First-principles data

According to transition-state theory on optB88-vdW//r2SCAN+rVV10, MoO2Br2 adsorbed on a full inhibitor layer of aniline (bound by aniline → C6H6N* + ½ H2; 2.7 per nm²), less one molecule per cell, on clean tungsten (110) surface (supercell area of 1.48 nm²) (remark: not checked against measurements; with estimated vibrations) has an activation energy for molecular desorption from the Arrhenius equation at 400 °C of 5.24 eV, a log10[k_des,mol (s⁻¹)] at 250 °C of -31.4, a log10[k_des,mol (s⁻¹)] at 400 °C of -20.1 and a log10[k_des,mol (s⁻¹)] at 550 °C of -13.0.
At the transition-state theory on HSE06-D3(BJ)//r2SCAN+rVV10 level, HfCl4 adsorbed on a full inhibitor layer of FC6H4NH2 (bound by FC6H4NH2 + OH* → C6H5NF* + H2O; 3.3 per nm²), less one molecule per cell, on a-HfO2 with a surface OH coverage of 6.7 per nm² (supercell area of 1.19 nm²) (remark: not checked against measurements; one patch of a glass that a learned potential made; with estimated vibrations) shows an activation energy for molecular desorption from the Arrhenius equation at 250 °C of 2.98 eV, a log10[k_des,mol (s⁻¹)] at 150 °C of -17.3, a log10[k_des,mol (s⁻¹)] at 250 °C of -10.5 and a log10[k_des,mol (s⁻¹)] at 350 °C of -5.9.
At the transition-state theory on HSE06-D3(BJ)//r2SCAN+rVV10 level, bis(N,N'-diisopropylacetamidinato)manganese adsorbed on a full inhibitor layer of (dimethylamino)trimethylsilane (bound by SiMe3(NMe2) + H* → SiC3H9* + C2H7N; 2.8 per nm²), less one molecule per cell, on amorphous SiO2 with 4.1 OH per nm² (1.45 nm² cell) (remark: not checked against measurements; crowded by its periodic images; one patch of a glass that a learned potential made; the slab has a lower form; with estimated vibrations) shows an activation energy for molecular desorption from the Arrhenius equation at 250 °C of 0.85 eV, a log10[k_des,mol (s⁻¹)] at 150 °C of 9.8, a log10[k_des,mol (s⁻¹)] at 250 °C of 11.8 and a log10[k_des,mol (s⁻¹)] at 350 °C of 13.1.
At the transition-state theory on optB88-vdW//r2SCAN+rVV10 level, H2 adsorbed on TiN(111), with a full layer of O in the places of the next N, and H on one O in three, carrying the product of O-H* + CoCp2 → O-Co(C5H5)* + CpH (supercell area of 0.93 nm²) (remark: not checked against measurements; the precursor's own reaction is doubtful) shows an activation energy for molecular desorption from the Arrhenius equation at 250 °C of 0.04 eV, a log10[k_des,mol (s⁻¹)] at 150 °C of 12.2, a log10[k_des,mol (s⁻¹)] at 250 °C of 12.3, a log10[k_des,mol (s⁻¹)] at 350 °C of 12.3 and a log10[k_des,mol (s⁻¹)] at 450 °C of 12.4.
According to transition-state theory on HSE06-D3(BJ)//r2SCAN+rVV10, bis(cyclopentadienyl)dihydridomolybdenum adsorbed on a full inhibitor layer of acetic acid (bound by AcOH + NH2* → C2H3O2* + NH3; 4.3 per nm²) on amorphous Si3N4 with 4.3 NH2 and 4.3 NH per nm² (1.16 nm² cell) (remark: not checked against measurements; one patch of a glass that a learned potential made; the slab has a lower form; with estimated vibrations) has an activation energy for molecular desorption from the Arrhenius equation at 250 °C of 0.79 eV, a log10[k_des,mol (s⁻¹)] at 150 °C of 7.6, a log10[k_des,mol (s⁻¹)] at 250 °C of 9.4 and a log10[k_des,mol (s⁻¹)] at 350 °C of 10.6.
According to transition-state theory on r2SCAN+rVV10, bis(acetylacetonato)dicarbonylruthenium adsorbed on a full inhibitor layer of acetic acid (bound by AcOH → C2H3O2* + ½ H2; 7.6 per nm²), less one molecule per cell, on bare Ru(0001) (1.57 nm² cell) (remark: not checked against measurements; with estimated vibrations) has an activation energy for molecular desorption from the Arrhenius equation at 250 °C of 0.84 eV, a lg(A/s⁻¹) for desorption of the undissociated molecule, T = 250 °C of 18.7, a log10[k_des,mol (s⁻¹)] at 150 °C of 8.7, a log10[k_des,mol (s⁻¹)] at 250 °C of 10.7 and a log10[k_des,mol (s⁻¹)] at 350 °C of 11.9.
At the transition-state theory on optB88-vdW//r2SCAN+rVV10 level, tetrakis(dimethylamido)hafnium adsorbed on a full inhibitor layer of aniline (bound by aniline → C6H6N* + ½ H2; 3.9 per nm²), less one molecule per cell, on Mo(110), with half a layer of O in threefold hollows (2×1) (1.82 nm² cell) (remark: not checked against measurements; with estimated vibrations) shows an activation energy for molecular desorption from the Arrhenius equation at 250 °C of 1.00 eV, a log10[k_des,mol (s⁻¹)] at 150 °C of 7.1, a log10[k_des,mol (s⁻¹)] at 250 °C of 9.4 and a log10[k_des,mol (s⁻¹)] at 350 °C of 11.0.